Simulation summary

Task: estimate the r2SCAN result for CaZrPt2 in P4/mmm.
Answer: width of the hyperbolic region 0.00 eV and absorptive part ε_2 of the interband dielectric function averaged from 800 to 2500 nm 30

Task: estimate the r2SCAN result for Au3 Ba2 Sr1 in P-3m1.
Answer: width of the hyperbolic region 0.00 eV and absorptive part ε_2 of the interband dielectric function averaged from 800 to 2500 nm 11

Task: estimate the r2SCAN result for Ag1 Ca6 Ir2 in Immm.
Answer: width of the hyperbolic region 0.00 eV and absorptive part ε_2 of the interband dielectric function averaged from 800 to 2500 nm 31

Task: estimate the r2SCAN result for Pd2AuSn4 in C2/m.
Answer: width of the hyperbolic region 0.00 eV and absorptive part ε_2 of the interband dielectric function averaged from 800 to 2500 nm 42

Q: What does r2SCAN give for Al7 La2 Mg1 in P-4m2?
A: The width of the hyperbolic region is 0.00 eV and the absorptive part ε_2 of the interband dielectric function averaged from 800 to 2500 nm is 38.

Q: What does r2SCAN give for Cu5 Ir5 La2 in Pmmm?
A: The width of the hyperbolic region is 0.00 eV and the absorptive part ε_2 of the interband dielectric function averaged from 800 to 2500 nm is 49.

Q: What does r2SCAN give for Ge3 Ni12 W1 in P4/mmm?
A: The width of the hyperbolic region is 0.00 eV and the absorptive part ε_2 of the interband dielectric function averaged from 800 to 2500 nm is 51.

Task: estimate the r2SCAN result for Au3 Ca3 Sn2 in Cmcm.
Answer: width of the hyperbolic region 0.00 eV and absorptive part ε_2 of the interband dielectric function averaged from 800 to 2500 nm 30

Task: estimate the r2SCAN result for Au1 Hg2 In3 Li3 in P-62m.
Answer: width of the hyperbolic region 0.00 eV and absorptive part ε_2 of the interband dielectric function averaged from 800 to 2500 nm 37

Task: estimate the r2SCAN result for Al1 Pd1 Rh1 Zn1 in P4mm.
Answer: width of the hyperbolic region 0.00 eV and absorptive part ε_2 of the interband dielectric function averaged from 800 to 2500 nm 24

Task: estimate the r2SCAN result for Au2 Ba1 Ga1 in Pmmn.
Answer: width of the hyperbolic region 0.00 eV and absorptive part ε_2 of the interband dielectric function averaged from 800 to 2500 nm 31

Task: estimate the r2SCAN result for Ba2PdPt3Sb4 in P-4m2.
Answer: width of the hyperbolic region 0.00 eV and absorptive part ε_2 of the interband dielectric function averaged from 800 to 2500 nm 25